Calculated properties

With DFT (r2SCAN), we obtain for copper (Cu) in Fm-3m (in shear on (001) along [100], other stresses relaxed) a Cu–Cu distance for the most elongated Cu–Cu neighbor pair under 11.2% shear strain of 2.742 Å and a Cu–Cu distance for the most elongated Cu–Cu neighbor pair under 12.2% shear strain of 2.773 Å.